compound  symmetry  system  theory  remark  result
polar orthorhombic hafnia  Pca2₁  vacancy on the O sublattice, most stable configuration of each charge state  r²SCAN  not checked against measurements  relaxation volume (charge state +1, electron reservoir at the VBM) -0.9 Å3; V_rel (q = +1, EF = CBM) 0.9 Å3
copper  Fm3̄m  substitutional Al atom  r²SCAN  -  relaxation volume in a 216-site supercell 2.6 Å3; minimum interatomic distance between the defect atom and Cu 2.55 Å; Bader charge of the Al defect atom 1.75 e
alpha-aluminum oxide  R3̄c  Fe on the Al site, most stable configuration of each charge state  r²SCAN  not checked against measurements  relaxation volume (charge state -1, electron reservoir at the VBM) 6.6 Å3; V_rel (q = -1, EF = CBM) -1.3 Å3
rock-salt magnesium oxide  -  defect pair of N on the O site and F on the O site, most stable configuration of each charge state  r²SCAN  not checked against measurements  V_rel (q = 0) 5.3 Å3; lowest (most negative or least positive) strain derivative of the formation energy among defect orientations, (001) biaxial tension, q = 0 -79 meV/%; max. slope of formation energy vs. (001) biaxial tensile strain across orientational variants of the defect, charge 0 -70 meV/%; dE_f/dε for uniaxial stress ∥ [110] (ε > 0 in tension, q = 0, min. over orientations) -37 meV/%; highest slope of formation energy vs. tensile strain among defect orientations, uniaxial stress along [110], charge 0 -32 meV/%
wurtzite aluminum nitride  P6₃mc  Mo on the Al site, most stable configuration of each charge state  r²SCAN  not checked against measurements  relaxation volume (charge state +1, electron reservoir at the VBM) 5.6 Å3; V_rel (q = +1, EF = CBM) 12.3 Å3; sensitivity of the defect formation energy to biaxial tensile strain in the (001) plane, charge state +1, electron chemical potential at the VBM -73 meV/%; formation energy change per unit tensile strain under [100] uniaxial stress, q = +1, EF at the valence band maximum -26 meV/%
zircon-type hafnium silicate  -  defect pair of a vacancy on the O sublattice and F on the O site, most stable configuration of each charge state  DD-r2SCAN  not checked against measurements  relaxation volume (charge state -1, electron reservoir at the VBM) -0.4 Å3; V_rel (q = -1, EF = CBM) -4.3 Å3; sensitivity of the defect formation energy to biaxial tensile strain in the (001) plane, charge state -1, electron chemical potential at the VBM -49 meV/%; strain derivative of the defect formation energy for uniaxial stress along [100] (tensile strain positive), charge state -1, EF at the VBM, minimum over defect orientations -50 meV/%; maximum strain derivative of the defect formation energy over orientations, uniaxial tension along [100], charge state -1, Fermi level at the VBM 4 meV/%
indium phosphide  F4̄3m  Fe_In at the ISF on the (111) plane, q = 0  r2SCAN (VASP)  -  relaxation volume far from the fault -15.0 Å3
C  Fd-3m  Ga on C's site, in its lowest form at each charge  r²SCAN  -  relaxation volume (charge state +1, electron reservoir at the VBM) 10.9 Å3; V_rel (q = +1, EF = CBM) 11.7 Å3; sensitivity of the defect formation energy to biaxial tensile strain in the (001) plane, charge state +1, electron chemical potential at the VBM -547 meV/%; strain derivative of the defect formation energy for uniaxial stress along [110] (tensile strain positive), charge state +1, EF at the VBM, minimum over defect orientations -300 meV/%; maximum strain derivative of the defect formation energy over orientations, uniaxial tension along [110], charge state +1, Fermi level at the VBM -240 meV/%
β-Si3N4  P63/m  Sb on Si's site, in its lowest form at each charge  DD-r2SCAN  not checked against measurements  relaxation volume (charge state +1, electron reservoir at the VBM) 9.5 Å3; V_rel (q = +1, EF = CBM) 11.8 Å3; sensitivity of the defect formation energy to biaxial tensile strain in the (001) plane, charge state +1, electron chemical potential at the VBM -249 meV/%; strain derivative of the defect formation energy for uniaxial stress along [100] (tensile strain positive), charge state +1, EF at the VBM, minimum over defect orientations -85 meV/%; maximum strain derivative of the defect formation energy over orientations, uniaxial tension along [100], charge state +1, Fermi level at the VBM -63 meV/%
face-centered cubic gold  -  substitutional Co atom  RPBE  the same calculation in PBEsol missed its lab check  trace of the relaxation volume tensor -4.9 Å3; strain derivative of the formation energy under tensile biaxial strain in the (111) plane 21 meV/%; formation energy change per unit tensile strain under [100] uniaxial stress 3 meV/%
zinc-blende boron arsenide  -  defect pair of H in an interstitial position and C on the As site, most stable configuration of each charge state  HSE  not checked against measurements  V_rel (q = 0) -8.5 Å3; rate of change of formation energy with (001) in-plane biaxial tensile strain at charge 0 118 meV/%; dE_f/dε for uniaxial stress ∥ [110] (ε > 0 in tension, q = 0, min. over orientations) 14 meV/%; highest slope of formation energy vs. tensile strain among defect orientations, uniaxial stress along [110], charge 0 102 meV/%
copper(I) oxide  Pn3̄m  defect pair of H in an interstitial position and N on the O site, most stable configuration of each charge state  DD-r2SCAN  not checked against measurements  V_rel (q = 0) 1.1 Å3; lowest (most negative or least positive) strain derivative of the formation energy among defect orientations, (001) biaxial tension, q = 0 -23 meV/%; max. slope of formation energy vs. (001) biaxial tensile strain across orientational variants of the defect, charge 0 9 meV/%; dE_f/dε for uniaxial stress ∥ [110] (ε > 0 in tension, q = 0, min. over orientations) -20 meV/%; highest slope of formation energy vs. tensile strain among defect orientations, uniaxial stress along [110], charge 0 11 meV/%